Calculated properties

RPA@r²SCAN predicts that SrSn2TeS2 (No. 5) (remark: doubtful: the cell and its end members may not have kept one structure) has an energy of mixing from SrSn2Te3 and SrSn2S3 in the Immm structure of 40.26 meV/atom.